First-principles data

Crystal	Space group	System	Theory	Computed band gap [eV]	observed
Ag2CrO4	Pnma	start: r²SCAN	GW (G0W0@r²SCAN)	2.27	band gap 1.8 eV